{"compound": "Ba₉MnSn₈Ge₉", "space_group": "R3m, no. 160", "method": "r2SCAN meta-GGA", "V/N [Å3/atom]": 31.8}
{"compound": "Y₂MgPdO₆(010)", "space_group": "P2₁/c, no. 14", "method": "r2SCAN meta-GGA", "surface energy per unit area [J/m²]": 1.77}
{"compound": "LuYCl6", "space_group": "R-3", "method": "r2SCAN meta-GGA", "ΔHf [eV atom⁻¹]": -2.58}
{"compound": "BiCdO2Br", "space_group": "P4mm", "system": "(101) surface", "method": "r2SCAN+rVV10", "surface energy per unit area [J/m²]": 0.59}
{"compound": "scheelite-type PbWO₄", "space_group": "I4₁/a, no. 88", "method": "r2SCAN meta-GGA", "self-trapped hole (STH) binding energy [eV]": 0.21, "depth of the hole polaron level [eV]": 1.24}
{"compound": "Ba5PbBi6O17F", "space_group": "P1", "method": "r2SCAN meta-GGA", "mass per unit volume [g/cm³]": 8.00, "E_coh [eV atom⁻¹]": 4.45}
{"compound": "CaLaScHfO6", "space_group": "Pc", "method": "r2SCAN meta-GGA", "ΔHf [eV atom⁻¹]": -3.73}
{"compound": "Bi₁₇Se₂", "space_group": "R-3m, no. 166", "method": "r2SCAN+rVV10", "V/N [Å3/atom]": 34.1}